According to r2SCAN on r2SCAN+rVV10 geometries, an O atom (bonded to C and Al, and to Ge of the surface) of intact adsorbed AlMe2(OiPr) on bare Ge(100) p(2×2) surface with tilted dimers (coverage 0.78 per nm²) has an O Bader charge (ground state) of -1.33 e, a final-state Bader charge of O, including the core-hole charge of -0.81 e and an extra electrons in the adsorbate's Bader volumes with the core hole relative to the ground state (overestimate of charge transfer) of 0.26.